First-principles data

MACE-MPA-0+D3(BJ) (machine-learned potential) predicts that a S_N center (next to 3 Sc and 3 Y) in Al1 N3 Sc1 Y1 (P3m1) (substitution level 1/12) has a substitution energy E_sub of 0.96 eV.
SevenNet-0 (machine-learned potential) predicts that a Ge_As center in Rb3As (trirubidium arsenide) (P6_3/mmc) (substitution level 1/6) has a substitution energy E_sub of 1.54 eV.
r2SCAN predicts that an Al_Zn center in Mg1 Se2 Zn1 (P3m1) (substitution level 1/9) has a substitution energy E_sub of 1.20 eV.
LDA predicts that an Ag_Zn center in Mg3 O4 Zn1 (Pm-3m) (substitution level 1/4) (remark: doubtful: it includes the strain energy of another functional's geometry) has a substitution energy E_sub of 3.60 eV.
PET-OMat-S (machine-learned potential) gives an Ag_Zn center in Be1 O2 Zn1 (I-42d) (substitution level 1/10) a substitution energy E_sub of 3.46 eV.
PBEsol gives a Pb_Sb center in Sb1 Ta3 (Pm-3n) (substitution level 1/8) (remark: doubtful: it includes the strain energy of another functional's geometry) a substitution energy E_sub of 1.50 eV.
PBE gives a Bi_Se center (site 6 of 6) in Hf1 Se6 Sn1 Zr1 (P3m1) (substitution level 1/24) (remark: doubtful: it includes the strain energy of another functional's geometry) a substitution energy E_sub of 2.71 eV.
AM05 gives a Si_As center in Al2 As1 In2 P3 (Pm) (substitution level 1/4) (remark: doubtful: it includes the strain energy of another functional's geometry) a substitution energy E_sub of 1.74 eV.